Computed values

Crystal	System	Functional	Remark	Result
a-InGaZnO (In:Ga:Zn = 4:1:1)	hydroxyl's H at an O vacancy holding two H (charge +2)	HSE06 on r2SCAN geometries	such values missed their lab check, which had only other elements; a learned potential made the glass; some sites aren't minima in HSE06; some sites include a lasting rearrangement of the glass	size of the quadrupole coupling C_Q of ²H (mean over 7 sites) 0.235 MHz; size of the quadrupole coupling C_Q of ²H (lowest of 7 sites) 0.165 MHz; size of the quadrupole coupling C_Q of ²H (highest of 7 sites) 0.302 MHz; scatter (1σ) of the size of the quadrupole coupling C_Q of ²H (over 7 sites) 0.051 MHz
gallium zinc oxide (amorphous, 2 Ga per 1 Zn)	H on metal at an O vacancy holding two H (charge +2)	r²SCAN	such values missed their lab check, which had only other elements; a learned potential made the glass; some sites include a lasting rearrangement of the glass	size of the quadrupole coupling C_Q of ²H (mean over 8 sites) 0.074 MHz; size of the quadrupole coupling C_Q of ²H (lowest of 8 sites) 0.057 MHz; size of the quadrupole coupling C_Q of ²H (highest of 8 sites) 0.093 MHz; scatter (1σ) of the size of the quadrupole coupling C_Q of ²H (over 8 sites) 0.012 MHz; size of the quadrupole coupling C_Q of ²H (mean over the 4 sites where it's bonded to 2 Ga) 0.067 MHz; size of the quadrupole coupling C_Q of ²H (mean over the 4 sites where it's bonded to 1 Ga and 1 Zn) 0.081 MHz
amorphous InGaZnO4 cooled from the melt at 3 K/ps	hydroxyl's H at interstitial H (charge +1)	HSE06 on r2SCAN geometries	such values missed their lab check, which had only other elements; a learned potential made the glass; some sites include a lasting rearrangement of the glass	size of the quadrupole coupling C_Q of ²H (mean over the 4 sites where its O is bonded to 1 In and 1 Ga) 0.219 MHz
am-In2O3	H on metal at interstitial H (charge -1)	HSE06 on r2SCAN geometries	such values missed their lab check, which had only other elements; a learned potential made the glass; some sites aren't minima in HSE06; some sites include a lasting rearrangement of the glass; most sites probably have a lower form	size of the quadrupole coupling C_Q of ²H (mean over 28 sites) 0.050 MHz; size of the quadrupole coupling C_Q of ²H (lowest of 28 sites) 0.020 MHz; size of the quadrupole coupling C_Q of ²H (highest of 28 sites) 0.086 MHz; scatter (1σ) of the size of the quadrupole coupling C_Q of ²H (over 28 sites) 0.017 MHz; size of the quadrupole coupling C_Q of ²H (mean over the 3 sites where it's bonded to 1 In) 0.045 MHz; size of the quadrupole coupling C_Q of ²H (mean over the 22 sites where it's bonded to 2 In) 0.053 MHz
am-Ga2O3	H on metal at an O vacancy holding one H (charge -1; with two electrons trapped on metals)	HSE06 on r2SCAN geometries	such values missed their lab check, which had only other elements; a learned potential made the glass; some sites aren't minima in HSE06; some sites include a lasting rearrangement of the glass	size of the quadrupole coupling C_Q of ²H (mean over 27 sites) 0.077 MHz; size of the quadrupole coupling C_Q of ²H (lowest of 27 sites) 0.056 MHz; size of the quadrupole coupling C_Q of ²H (highest of 27 sites) 0.103 MHz; scatter (1σ) of the size of the quadrupole coupling C_Q of ²H (over 27 sites) 0.012 MHz; size of the quadrupole coupling C_Q of ²H (mean over the 11 sites where it's bonded to 1 Ga) 0.080 MHz; size of the quadrupole coupling C_Q of ²H (mean over the 16 sites where it's bonded to 2 Ga) 0.076 MHz
a-InGaZnO (In:Ga:Zn = 2:1:1)	H on metal at an O vacancy holding one H (charge +1)	HSE06 on r2SCAN geometries	such values missed their lab check, which had only other elements; a learned potential made the glass; some sites include a lasting rearrangement of the glass	size of the quadrupole coupling C_Q of ²H (mean over 24 sites) 0.053 MHz; size of the quadrupole coupling C_Q of ²H (lowest of 24 sites) 0.022 MHz; size of the quadrupole coupling C_Q of ²H (highest of 24 sites) 0.087 MHz; scatter (1σ) of the size of the quadrupole coupling C_Q of ²H (over 24 sites) 0.018 MHz; size of the quadrupole coupling C_Q of ²H (mean over the 4 sites where it's bonded to 2 In) 0.049 MHz
amorphous In-Ga-Zn oxide (In:Ga:Zn = 3:2:1)	H on metal at an O vacancy holding one H (charge -1; with two electrons trapped on metals)	HSE06 on r2SCAN geometries	such values missed their lab check, which had only other elements; a learned potential made the glass; most sites may ionize in a larger cell; some sites include a lasting rearrangement of the glass; most sites are probably less stable than at charge +1	size of the quadrupole coupling C_Q of ²H (mean over 32 sites) 0.066 MHz; size of the quadrupole coupling C_Q of ²H (lowest of 32 sites) 0.024 MHz; size of the quadrupole coupling C_Q of ²H (highest of 32 sites) 0.105 MHz; scatter (1σ) of the size of the quadrupole coupling C_Q of ²H (over 32 sites) 0.016 MHz; size of the quadrupole coupling C_Q of ²H (mean over the 3 sites where it's bonded to 2 Ga) 0.070 MHz; size of the quadrupole coupling C_Q of ²H (mean over the 7 sites where it's bonded to 1 Ga and 1 Zn) 0.079 MHz
a-InGaZnO (In:Ga:Zn = 2:1:3)	H on metal at an O vacancy holding one H (charge -1; with two electrons trapped on metals)	HSE06 on r2SCAN geometries	such values missed their lab check, which had only other elements; a learned potential made the glass; most sites may ionize in a larger cell; some sites aren't minima in HSE06; some sites include a lasting rearrangement of the glass; most sites are probably less stable than at charge +1	size of the quadrupole coupling C_Q of ²H (mean over 25 sites) 0.057 MHz; size of the quadrupole coupling C_Q of ²H (lowest of 25 sites) 0.035 MHz; size of the quadrupole coupling C_Q of ²H (highest of 25 sites) 0.091 MHz; scatter (1σ) of the size of the quadrupole coupling C_Q of ²H (over 25 sites) 0.013 MHz; size of the quadrupole coupling C_Q of ²H (mean over the 4 sites where it's bonded to 2 In) 0.046 MHz; size of the quadrupole coupling C_Q of ²H (mean over the 5 sites where it's bonded to 1 In and 1 Zn) 0.066 MHz